{"formula": "yttrium-doped ZrO₂ in the polar Pca2_1 phase, Y on 6.25% of cation sites with compensating V_O on 1.56% of O sites", "case": "0 GPa, one Zr₃₀Y₂O₆₃ quasirandom supercell, spatially uniform +P to −P switching, tetragonal pathway", "xc": "LDA", "P_s along c (ΔP/2) [μC cm⁻²]": 50.2}
{"formula": "Hf(OEt)4 adsorbed on α-cristobalite SiO2(101) with 2.4 OSiMe3 and 2.4 OH per nm²", "case": "undissociated, 0.61 molecules/nm²", "xc": "r2SCAN+rVV10", "remark": "not checked against measurements; one of several forms of this termination; counts from the monomer, though the vapour can be largely dimers", "electronic adsorption energy ΔE_ads, exothermic negative [eV]": -1.07}
{"formula": "the gas-phase dissociation HfHCl → HfH + Cl", "xc": "B2GP-PLYP-D3(BJ)//ωB97X-D3(BJ)", "remark": "not checked against measurements", "D_0 [eV]": 5.21}
{"formula": "clean W(110) surface", "case": "full inhibitor layer of benzoic acid (bound by PhCOOH → C7H5O2* + ½ H2), surface cell area 1.48 nm², 2.0 molecules nm⁻²", "xc": "RPBE//r2SCAN+rVV10", "remark": "r2SCAN+rVV10 missed its lab check on layers' densities and losses", "average reaction energy per molecule [eV]": -1.75, "reaction energy for returning the most weakly bound molecule to the layer [eV]": -1.70}
{"formula": "amorphous oxide of Ga and Zn in the atomic ratio 1:5", "case": "Zn atom (bonded to 4 O; 2.93 Å from the defect) at interstitial H (charge +1; as a hydroxyl; nearest metals Zn at 2.3 Å, Zn at 2.4 Å, Zn at 2.5 Å, Zn at 2.7 Å and Zn at 2.7 Å)", "xc": "HSE06 on r2SCAN geometries", "remark": "such values missed their lab check; a learned potential made the glass; includes a lasting rearrangement of the glass", "electric quadrupole interaction constant C_Q(⁶⁷Zn) [MHz]": 20.1}
{"formula": "amorphous Si3N4 with 4.3 NH2 and 4.3 NH per nm²", "case": "reaction [C4H10O3Si]H* + MoO2Cl2 → [C4H10O3Si]MoO2Cl* + HCl at a full inhibitor layer of butyltrihydroxysilane (bound by Si(nBu)(OH)3 + NH2* → SiC4H11O3* + NH3; 3.4 per nm²), less one molecule per cell,, 1.16 nm² cell, gas at 10 Pa", "xc": "transition-state theory on HSE06-D3(BJ)//r2SCAN+rVV10", "remark": "not checked against measurements; its edge-sharing tetrahedra may be unusually reactive; one patch of a glass that a learned potential made; the reference layer relaxed to a lower form; the slab has a lower form; with estimated vibrations", "log10(k/s⁻¹) from the adsorbed state at 400 °C": 4.6}
{"formula": "amorphous InGaZnO_x (In/Ga/Zn molar ratio 2/3/1)", "case": "O atom (bonded to 1 In and 2 Ga; 2.67 Å from the defect) at an O vacancy holding one H (charge -1; as H on metal; the missing O was bonded to 2 In and 1 Ga; nearest metals Ga at 1.8 Å, In at 2.2 Å, In at 2.2 Å, Ga at 3.4 Å and In at 3.5 Å)", "xc": "r²SCAN", "remark": "not checked against measurements; a learned potential made the glass; it may ionize in a larger cell; metals trap two of the electrons, and in HSE06 such forms are almost never as stable as charge +1; includes a lasting rearrangement of the glass; without the cell's charged background, about 0.2 eV higher per unit of positive charge; with the core hole its sign may differ", "initial-state O 1s core-level shift (CLS) from the mean O binding energy in the defect-free film [eV]": 0.14, "ΔE_B(O 1s, initial state) with respect to the same site in the defect-free cell [eV]": 0.13}
{"formula": "native copper oxide modeled as Cu₂O(100) with 5.6 bridging OH nm⁻²", "case": "reaction O-H* + HfCp(NMe2)3 → O-Hf(C5H5)(NMe2)2* + HNMe2 (HfCp(NMe2)3 = (cyclopentadienyl)tris(dimethylamido)hafnium), cell footprint 1.43 nm², gas pressure set to 10 Pa", "xc": "transition-state theory on HSE06-D3(BJ)//r2SCAN+rVV10", "remark": "r2SCAN+rVV10 missed its lab check on sticking probabilities", "log₁₀ of the net reaction rate per surface site (s⁻¹) at 150 °C, side reactions ignored": 4.1, "log₁₀ of the net reaction rate per surface site (s⁻¹) at 250 °C, side reactions ignored": 4.1, "log₁₀ of the net reaction rate per surface site (s⁻¹) at 350 °C, side reactions ignored": 3.9, "log₁₀ of the net reaction rate per surface site (s⁻¹) at 450 °C, side reactions ignored": 3.3}
{"formula": "α-Al₂O₃ (0001) (hydroxylated, bridging OH: 15.3 nm⁻²)", "case": "adsorbed product of the step O-H* + Mo(NtBu)2(NMe2)2 → O-Mo(NtBu)2(NMe2)* + HNMe2, at a coverage of 0.73/nm²", "xc": "r2SCAN on r2SCAN+rVV10 geometries", "remark": "the product may have lower forms", "adsorbate-induced vacuum level shift relative to the adsorbate-free surface [eV]": -0.21}
{"formula": "interstitial O in amorphous InGaZnO4 of low density (5.24 g/cm³)", "case": "at a site where it rests at charge 0 as a peroxide ion, with O bonded to Ga at 1.99 Å, In at 2.21 Å, and O bonded to Zn at 2.07 Å, In at 2.25 Å, Zn at 2.29 Å, Fermi level at the conduction band minimum, against ½O2", "xc": "r²SCAN", "remark": "a learned potential made the glass; not checked against measurements, and a related check on crystals missed; a single hole may be bound too weakly; one site in one model; a lower form of another sort isn't counted; the holes would rather be in the valence band", "formation energy of the defect in the -1 charge state [eV]": 0.20}
{"formula": "HfO₂ (polar orthorhombic, No. 29) doped with Gd and Nb on 6.25% and 6.25% of the cation sites respectively", "case": "no applied stress, one quasirandom Hf₂₈Gd₂Nb₂O₆₄ supercell, single-domain homogeneous reversal, Pbcm-mediated, O crossing from one side of the cation planes to the other", "xc": "LDA", "remark": "not checked against measurements", "ΔE_sw (switching barrier) [meV per formula unit]": 152.0, "reaction energy of polarization switching, E_final − E_initial, without dopant rearrangement [meV per formula unit]": 1.1, "P_s along c (ΔP/2) [μC cm⁻²]": 67.0}
{"formula": "calcium-doped ZnO, hexagonal BN-like polymorph with planarity enforced, 4.17% cation-site doping", "case": "fully relaxed, single Zn₄₆Ca₂O₄₈ SQS", "xc": "GGA-PBEsol", "remark": "not checked against measurements", "energy above the wurtzite phase [meV per formula unit]": 113.6}